Calculated properties

Calculations on PtRu$_{5}$ in P-6m2 with r2SCAN+rVV10 yield a ΔE$_{f}$ of 0.0 eV per atom.